Calculated properties

When the (010) surface plane of Ca4SrS5 [#12] (8.1 Å thick layer) is calculated with r2SCAN, the electron affinity is 1.84 eV. When the (001) surface plane of Ag2BaGeS4 [#23] (4.0 Å thick layer) is calculated with PBEsol, the electron affinity is 3.67 eV. We ran OFR2 on an atomically thin sheet of MoSeTe [#58] (1L nanosheet) and found that its electron affinity is 3.63 eV. We ran r2SCAN on the (110) surface of AgAlO2 [I-42d] (8.7 Å film) and found that its electron affinity is 4.66 eV. When the (010) surface plane of InSb3Se6 [#11] (4.1 Å thick layer) is calculated with LDA, the electron affinity is 4.05 eV. As measured, HfO2 (phase not stated) has an electron affinity of 2.7 eV. When the (001) surface plane of rutile HfO2 (9.6 Å thick layer) is calculated with r2SCAN, the electron affinity is 1.72 eV. We ran PBEsol on V_Pt× in a sheet of Pt3MnO8 (calculated in a cell of 36 atoms) (remark: not the ground state) and found that its electron affinity is 7.11 eV. We ran TASK on an atomically thin sheet of Bi2Sb2S3Te3 [#10] (number of layers: 2) and found that its electron affinity is 4.34 eV. When the (100) surface plane of InCd2CuS4 [#121] (11.3 Å thick layer) is calculated with r2SCAN, the electron affinity is 4.02 eV. We ran r2SCAN on the (11-20) surface plane of ScSH [#187] (3.5 Å thick layer) and found that its electron affinity is 5.61 eV. We ran optPBE-vdW on the (100) surface plane of VNbO5 [#129] (16.9 Å thick layer) and found that its electron affinity is 5.85 eV. We ran HSE06 on the (010) surface plane of AlLiSe2 [#33] (8.3 Å thick layer) and found that its electron affinity is 2.93 eV. We ran r2SCAN on the (010) surface plane of HgCd2S2Se [#44] (6.3 Å thick layer) and found that its electron affinity is 4.24 eV. When the (11-20) surface plane of ZnCd3S4 [#160] (4.0 Å thick layer) is calculated with PBEsol, the electron affinity is 3.80 eV. When an atomically thin sheet of GeO is calculated with LAK, the electron affinity is 2.69 eV. We ran HISS on the (010) surface plane of Na2CN2 [#12] (14.8 Å thick layer) and found that its electron affinity is 1.04 eV.